First-principles data

compound & space group & case & functional & result \\
\hline
rhombohedral CuScAl$_4$O$_8$ & R3m & - & HSE06 & min. optical phonon freq. at Γ (imag. as negative) 105.5 cm-1 \\
monoclinic Ga$_4$AlAs$_3$N$_2$ & C2 & - & r²SCAN & min. optical phonon freq. at Γ (imag. as negative) 110.3 cm-1 \\
orthorhombic W$_2$Re & Cmmm & - & PBEsol & min. optical phonon freq. at Γ (imag. as negative) 92.14 cm-1 \\
tetragonal Ta$_3$W$_2$Co & P4/mmm & - & HSE06 & min. optical phonon freq. at Γ (imag. as negative) 65.56 cm-1 \\
tetragonal BaLaS$_2$F & P4/nmm & biaxial ε$_∥$ = +1%, (100) plane & PBEsol+D3(BJ) & min. optical phonon freq. at Γ (imag. as negative) -28.02 cm-1 \\
rhombohedral VFeF$_6$ & R$\bar{3}$ & +2% biaxial strain in (0001), no Poisson relaxation & PBEsol & min. optical phonon freq. at Γ (imag. as negative) 30.27 cm-1 \\
rhombohedral Sr$_2$AsCl & R$\bar{3}$m & - & vdW-DF2 & min. optical phonon freq. at Γ (imag. as negative) 81.32 cm-1 \\
hexagonal NaCaAt$_3$ & P6$_3$/mmc & 3 GPa & PBEsol & min. optical phonon freq. at Γ (imag. as negative) -73.01 cm-1; orientationally averaged electronic relative permittivity ε$_r$,∞ 5.024; directionally averaged long-wavelength refractive index 2.241; refractive index difference n$_e$ − n$_o$ -0.105 \\
trigonal PdAg$_2$ & P$\bar{3}$m1 & keeping the PdZn$_2$ lattice & PBEsol & min. optical phonon freq. at Γ (imag. as negative) 119.7 cm-1 \\
monoclinic SrLaO$_4$ & Cm & +2.25% biaxial strain in (100), no Poisson relaxation & PBEsol & min. optical phonon freq. at Γ (imag. as negative) 97.99 cm-1 \\
In4GaAsSb4 & Imm2 & at 1.5 GPa & PBEsol & min. optical phonon freq. at Γ (imag. as negative) 28.91 cm-1 \\
rhombohedral ordered Na$_{0.5}$Cs$_{0.5}$BaCl$_3$ & R3 & - & PBEsol & min. optical phonon freq. at Γ (imag. as negative) 43.59 cm-1; orientationally averaged electronic relative permittivity ε$_r$,∞ 2.597; directionally averaged long-wavelength refractive index 1.612; refractive index difference n$_e$ − n$_o$ -0.010 \\
trigonal Cs$_2$RbI$_3$ & P$\bar{3}$m1 & - & r²SCAN & min. optical phonon freq. at Γ (imag. as negative) 34.22 cm-1 \\
chalcopyrite AgGaSe2 & I-42d & +2.4% uniaxial strain along [110], other dimensions held & PBEsol & min. optical phonon freq. at Γ (imag. as negative) 28.09 cm-1 \\
hexagonal ScLu$_3$Zr$_2$ & P$\bar{6}$2m & - & SevenNet-l3i5 (machine-learned potential) & min. optical phonon freq. at Γ (imag. as negative) 49.12 cm-1 \\
cubic Ni$_3$Zn & Pm$\bar{3}$m & keeping the Ni$_3$Al lattice & HSE06 & min. optical phonon freq. at Γ (imag. as negative) 188.4 cm-1 \\